Computed values

Task: estimate the PBEsol result for ordered In0.75Al0.25P (Pmm2) (remark: without LO-TO splitting).
Answer: highest phonon wavenumber at q = 0 (without LO–TO splitting) 412 1/cm